DFT results

PBEsol (partly with r2SCAN force constants) + T-matrix and Boltzmann transport gives boron replacing carbon in 4H-silicon carbide (4H, C(k) site, neutral charge state, 1 unpaired electron, directionally averaged) (remark: the same calculation in r2SCAN missed its lab check; leaves out scattering by the defect's spin or reorientation; rough, as its electronic state depends on the k-points; the force constants are rough; sensitive to a small gap between the defect's levels) a lattice thermal conductivity at 300 K (1e17 defects/cm³) of 425 W/(m K), a lattice thermal conductivity at 300 K (1e18 defects/cm³) of 420 W/(m K), a lattice thermal conductivity at 300 K (1e19 defects/cm³) of 380 W/(m K) and a lattice thermal conductivity at 300 K (1e20 defects/cm³) of 233 W/(m K).